Within r2SCAN, La5Ag3(110) (P4/mmm) (slab thickness = 8.0 Å) is found to have a mean distance to the nearest neighbour of 3.190 Å, a distance between the film's outermost nuclei of 5.908 Å and a shortest distance between two atoms of 3.141 Å. Within r2SCAN, Hf2PtAu (P21/m) is found to have a formation energy of -0.88 eV per atom. Within OFR2, an Al dopant on a Ge site (Al_{Ge}) (site 1 of 2) in Y8Ge5Sn (I-4) (20% Al-doped) is found to have a density of states within about 0.4 eV of the Fermi level of 0.503 states/eV per atom. Within HSE06, Pt substituting for Mo in Mo2GaC MAX phase (P63/mmc) (1 in 16) is found to have a substitution energy of 0.67 eV. A slab cut parallel to the (101) plane of TiHg (~14 Å thick) was studied in r2SCAN (remark: doubtful), where its work function equals 4.44 eV. Co4PtNi(110) (Pmm2) (slab thickness = 8.2 Å) was studied in LDA, where its work function equals 5.36 eV. Within PBEsol+DMFT, a Na dopant on a vanadium site (Na_{V}) (site 2 of 4) in SrV4O10 (P-1) (1/8 substitution) is found to have a largest lasting moment of a d shell in the paramagnet of 0.808 μB and a largest instantaneous moment of a d shell of 1.596 μB. Within revTPSS, a Si dopant on a Ga site (Si_{Ga}) in Co2Ga2Sn (P-3m1) (25% Si-doped) is found to have a density of states within about 0.4 eV of the Fermi level of 0.589 states/eV per atom. Zn substituting for Mg in MgLaNi2P2 (P-3m1) (1 in 4) was studied in optPBE-vdW (remark: doubtful: it includes the strain energy of another functional's geometry), where its substitution energy equals 0.97 eV. Within optB88-vdW, the (110) surface of Zr2Pt2AlBi (I-42d) (6.7 Å film) (remark: doubtful: it includes the strain energy of another functional's geometry) is found to have a surface energy of 1.78 J/m². BaAg2SnTeS2Se (P1) was studied in PBEsol, where its volume equals 26.9 Å³ per atom. Within HISS, Tl3NbO4 (Imm2) is found to have a calculated widest gap near the Fermi level of 3.780 eV and a calculated gap between filled and empty levels of 3.780 eV. Within rev-vdW-DF2, Mo2WVSe5Te3 (Pm) is found to have a volume of 22.4 Å³ per atom. Within HISS+SOC, LaSc2Al2(100) (P4/mbm) (slab thickness = 8.5 Å) is found to have a work function of 4.04 eV. Within HSE06+D3(BJ), a two-dimensional structure of InSb2Se (R3m) (3-layer) is found to have a density of states within about 0.2 eV of the Fermi level of 0.332 states/eV per atom. A neutral N vacancy (next to 6 Zr) in HfZr3N4 (P-6m2) (32-atom cell, from the pure elements) was studied in HSE06 (remark: doubtful: it includes the strain energy of another functional's geometry), where its formation energy equals 3.56 eV.